Simulation summary

compound, symmetry, system, method, remark, static dielectric constant, lab value
gold indium sulfide (AuInS2), R-3m, -, PBEsol, doubtful, 11.8, -
Cs2HfCl4Br2, C2/m, +2% biaxial strain in the (100) plane, PBEsol, -, 8.1, -
tantalum iridium silicide (TaIrSi), F-43m, -, LDA, doubtful, 25.3, -
barium calcium zinc telluride (BaCaZnTe3), Cmcm, "+2.25% shear, axes [001] and [100]", PBEsol, -, 14.7, -
indium lead iodide (In2PbI6), R3, -, PBEsol, doubtful, 14.5, -
Mg2ZnSSe2, Imm2, -, r²SCAN, -, 7.5, -
strontium lead fluoride (SrPbF6), R-3, -, PBEsol, "doubtful: the cells may differ in a second way, such as a distortion that only some of them made, so their differences needn't come from the stated change", 5.3, -
B-Ta2O5, C2/c, "-1.5% biaxial strain in the (001) plane, other dimensions held", PBEsol, -, 30.6, unstrained Ta2O5 (phase not stated): static permittivity = 25 (bulk material)
Cs3SO4H, P-43m, -, PBEsol, -, 7.7, -
Al7P4Sb3, R3, -, PBEsol, -, 12.3, -
scandium gallium aluminum nitride (ScGa2AlN4), Pmm2, -, r2SCAN+D3(BJ), -, 10.3, -
MgCd3SeS3, R3m, -, r²SCAN, -, 8.4, -
sodium silver fluoride (NaAgF2), P2_1/m, uniaxial [100] strain of +2%, PBEsol, doubtful, 10.6, -
SrMgO4, C2, -, PBEsol, -, 9.0, -
cesium oxide (CsO), Cmce, uniaxial [010] strain of +0.75%, r²SCAN, -, 8.6, -
Cs2PtF4Cl2, I4/mmm, -, PBEsol, -, 7.1, -